Calculated properties

[DFT (r2SCAN)] AlN [#186], ordered alloy formed by replacing 1 out of every 8 N atoms with Si, WZ structure, P3m1 Al8N7Si cell, charge state q = 0, (10-10)[-12-10] shear loading, other σ_ij = 0: distance between the Al-N neighbours that the load stretches most (at 28.9% shear strain) = 2.131 Å